Calculated properties

Q: What does r2SCAN with HSE06 band edges give for carbon incorporated on the phosphorus sublattice (C(P)) in Ga₅P₃Se₃ (space group Pmm2) (site 1c at 0.5 0 0.75)?
A: The transition level above valence band (0/-1) is 0.08 eV and the transition level below conduction band (0/-1) is 1.51 eV.

Task: estimate the r2SCAN+rVV10 result for a self-trapped hole polaron in Be(H₂PO₂)₂ (space group P4₁2₁2).
Answer: trapping energy 1.41 eV, level above valence band 4.51 eV, distortion energy 3.10 eV and hopping barrier 1.26 eV

Q: What does HSE06 give for Ti₂VO₄(010) (space group Fdd2) (2 O termination above Ti₂V, from the bulk band edges)?
A: The electron affinity is 3.04 eV.

Task: estimate the r2SCAN result for Ba₂MnIr₃O₁₂(0001) (space group R3̄m) (half a plane of Mn termination above Ba).
Answer: work function 4.12 eV

Q: What does r2SCAN with HSE06 band edges give for fluorine incorporated on the oxygen sublattice (F(O)) in ilmenite-type LiNbO₃ (space group R3̄) (in the growth that favours it most)?
A: The formation energy with Fermi level at valence band top (charge +1) is -3.02 eV, the formation energy with Fermi level at valence band top (charge 0) is 1.05 eV and the formation energy with Fermi level at valence band top (charge -1) is 5.70 eV.

Q: What does r2SCAN+rVV10 with HSE06 band edges give for As on S's site in GaS (space group P-6m2) (site 2i at 2/3 1/3 0.15, in the growth that favours it most)?
A: The formation energy with Fermi level at valence band top (charge 0) is 1.42 eV and the formation energy with Fermi level at valence band top (charge -1) is 1.92 eV.

Task: estimate the r2SCAN result for the (101) surface of Ba2Ir3PdSb4 (space group P-4m2) (ending in half a plane of Ba over PdSb and, on the other side, ending in half a plane of Ba over IrSb).
Answer: mean surface energy 0.83 J/m² and mean tensile surface stress averaged over directions 1.3 N/m

Q: What does r2SCAN with HSE06 band edges give for W on Sb's site in PbSb2O6-type CaSb2O6 (space group P-31m)?
A: The unpaired electrons (charge +1) is 0.00 and the unpaired electrons (charge 0) is 1.

Q: What does r2SCAN+rVV10 give for ZrSnS₃(001) (space group Pnma) (S termination above Sn, from the bulk band edges)?
A: The electron affinity is 4.58 eV.

Task: estimate the r2SCAN with HSE06 band edges result for O vacancy in Ga4SnO7 (space group Pmn21) (site 4b at 0.14 0.18 0.65) (remark: further charges may be stable).
Answer: transition level above valence band (+2/0) 1.56 eV and transition level below conduction band (+2/0) 2.34 eV

Task: estimate the HSE06 result for the oxygen self-interstitial (Oᵢ) in TaVO₅ (space group P2₁/c).
Answer: transition level above valence band (+2/+1) 0.71 eV, transition level below conduction band (+2/+1) 2.89 eV, transition level above valence band (+1/0) 1.77 eV, transition level below conduction band (+1/0) 1.83 eV, transition level above valence band (0/-2) 2.12 eV and transition level below conduction band (0/-2) 1.49 eV

Task: estimate the r2SCAN+rVV10 with HSE06 band edges result for a missing copper atom (V(Cu)) in AgCuAl₂Te₄ (space group I4̄) (in the growth that favours it most).
Answer: formation energy with Fermi level in mid gap -0.49 eV

Task: estimate the r2SCAN with HSE06 band edges result for lanthanum incorporated on the calcium sublattice (La(Ca)) in SrCa₂O₃ (space group P3̄m1) (in the growth that favours it most).
Answer: formation energy with Fermi level at valence band top (charge +1) -3.90 eV and formation energy with Fermi level at valence band top (charge 0) 1.07 eV

Q: What does r2SCAN with HSE06 band edges give for a missing silver atom (V(Ag)) in Ag₂CuAsS₄ (space group I4̄) (site 2c at 0 0.5 0.25)?
A: The transition level above valence band (0/-1) is 0.10 eV and the transition level below conduction band (0/-1) is 1.24 eV.

Task: estimate the r2SCAN+rVV10 with HSE06 band edges result for nitrogen incorporated on the oxygen sublattice (N(O)) in Bi₂O₂Se (space group C2/c) (in the growth that favours it most) (remark: further charges may be stable).
Answer: formation energy with Fermi level at valence band top (charge +3) 0.67 eV, formation energy with Fermi level at valence band top (charge +1) 1.90 eV, formation energy with Fermi level at valence band top (charge 0) 2.96 eV and formation energy with Fermi level at valence band top (charge -1) 3.47 eV

Q: What does r2SCAN give for V₂O₅(311) (space group C2/m) (O termination above V and O, from the bulk band edges)?
A: The electron affinity is 6.57 eV.
In experiments on V2O5 (Pmmn), the electron affinity is 6.46 eV.

Task: estimate the HSE06 result for Na₃NbS₄(010) (space group Fdd2) (S termination above NaS₃, from the bulk band edges).
Answer: electron affinity 3.72 eV

Q: What does r2SCAN give for AgSCN(101̄) (space group C2/c) (S termination above C)?
A: The tensile surface stress averaged over directions is 0.1 N/m.

Q: What does r2SCAN give for Ca₃InN₃(010) (space group Cmcm) (In termination above Ca₂N₃)?
A: The outer atoms move out from slab middle (In) is -0.34 Å.

Task: estimate the r2SCAN with HSE06 band edges result for a missing thorium atom (V(Th)) in ThOSe (space group P4/nmm) (in the growth that favours it most) (remark: further charges may be stable).
Answer: formation energy with Fermi level at valence band top (charge +2) 3.46 eV, formation energy with Fermi level at valence band top (charge 0) 3.38 eV, formation energy with Fermi level at valence band top (charge -2) 4.53 eV and formation energy with Fermi level at valence band top (charge -4) 5.52 eV

Task: estimate the r2SCAN result for AgZnScF₆(0001) (space group P3̄1c) (half a plane of Ag termination above 3 F, from the bulk band edges).
Answer: ionization potential 6.49 eV

Task: estimate the r2SCAN result for SrAg₅(0001) (space group P6/mmm) (3 Ag termination above SrAg₂).
Answer: work function 4.12 eV

Q: What does HSE06 give for the hydrogen interstitial (Hᵢ) in Ge-I?
A: The metastable transition level above valence band (+1/0) is 0.67 eV, the metastable transition level below conduction band (+1/0) is 0.08 eV, the metastable transition level above valence band (0/-1) is 0.23 eV and the metastable transition level below conduction band (0/-1) is 0.52 eV.

Task: estimate the HSE06 result for N on O's site in NbO(AsO4) (space group P4/n) (site 8g at 0.05 0.7 0.77) (remark: further charges may be stable).
Answer: transition level above valence band (+3/0) 2.15 eV, transition level below conduction band (+3/0) 2.69 eV, transition level above valence band (0/-1) 2.21 eV and transition level below conduction band (0/-1) 2.63 eV